DFT results

Within the RPA on a second structure type (on r²SCAN's orbitals), Mg₂Si [No. 225] is found to have a relative energy of the rutile phase in the random-phase approximation of 220 meV atom⁻¹ and an abs(E_RPA − E_RPA(rutile-type)) of 220 meV atom⁻¹.
Rh₂As [No. 225] was studied in the RPA on a second structure type (on r²SCAN's orbitals), where its relative energy of the rutile phase in the random-phase approximation equals 571 meV atom⁻¹ and its abs(E_RPA − E_RPA(rutile-type)) equals 571 meV atom⁻¹.
Within the RPA on a second structure type (on r²SCAN's orbitals), antifluorite Li₂Te is found to have a relative energy of the rutile phase in the random-phase approximation of 127 meV atom⁻¹ and an abs(E_RPA − E_RPA(rutile-type)) of 127 meV atom⁻¹.
PdAl₂ [No. 225] was studied in the RPA on a second structure type (on r²SCAN's orbitals), where its relative energy of the rutile phase in the random-phase approximation equals 321 meV atom⁻¹ and its abs(E_RPA − E_RPA(rutile-type)) equals 321 meV atom⁻¹.